DFT results

r2SCAN predicts that a Nb substitutional on Co (Nb_Co) in delafossite PtCoO₂ (1 in every 7 substituted) (remark: doubtful) has an average DOS within approximately ±0.4 eV of the Fermi level of 0.384 states/eV per atom, a spin polarisation in the vicinity of the Fermi level of 44.81 % and a total spin magnetic moment of the cell of 1.894 μ_B. MACE-MPA-0 (machine-learned potential) predicts that a neutral Sn-site vacancy (V_Sn) in trigonal ZrSn₂O₆ (P3̄1m, trigonal) (27-atom simulation cell, with respect to the elemental phases) has a defect formation enthalpy ΔHf of 9.97 eV. MACE-MPA-0 (machine-learned potential) predicts that tetragonal TaAl₆ (I4/mmm, tetragonal) has an E_f of -0.05 eV atom⁻¹. r2SCAN gives monoclinic Na₂AlScTe₄ (P2/m, monoclinic) (remark: doubtful: the gap is so narrow that the bands may be inverted) a directionally averaged hole effective mass (harmonic mean) of 0.303 m_0. MACE-MPA-0 (machine-learned potential) predicts that tetragonal Ti₅CuNi₂ (I4/mmm, tetragonal) has an E_f of -0.18 eV atom⁻¹. PBEsol predicts that a Ta substitutional on Sc (Ta_Sc) in tetragonal ScNi₂Cu₄ (I4/mmm, tetragonal) (1 in every 4 substituted) has an average DOS within approximately ±0.4 eV of the Fermi level of 0.710 states/eV per atom. PBEsol+SOC predicts that a Mo substitutional on Si (Mo_Si) in orthorhombic MgSiN₂ (Pna2₁, orthorhombic) (1 in every 8 substituted) has a total spin magnetic moment of the cell of 1.998 μ_B, a maximum spin magnetic moment on a single atom of 1.448 μ_B and a magnitude of the largest atomic orbital magnetic moment of 0.057 μ_B. PBEsol gives monoclinic TaMo₁₀ (C2/m, monoclinic) an average DOS within approximately ±0.4 eV of the Fermi level of 0.594 states/eV per atom. PBEsol gives a Ge substitutional on C (Ge_C) in monoclinic TlBC₄N₄ (C2/c, monoclinic) (1 in every 16 substituted) (remark: doubtful: the cell isn't fully relaxed) a ΔE_sub of 2.15 eV. r²SCAN+D3(BJ)-ATM gives monoclinic InAlTeS₂ (Cm, monoclinic) a theoretical band gap of 1.04 eV. HSE06 gives a Bi substitutional on Ta (Bi_Ta) in M'-type YTaO₄ (1 in every 4 substituted) a length of lattice vector a of 5.143 angstrom, a cell length b of 5.498 angstrom, a c lattice constant of 5.325 angstrom, a ⟨dNN⟩ (dopant site, 6-fold coordination) of 2.100 angstrom and a change in cell volume per atom of 1.759 %. PBEsol predicts that the (100) orthorhombic H₂MnOCl₂ surface (Pnma, orthorhombic) (8.9 Å thin film) has a net spin moment of 0.83 μB per atom.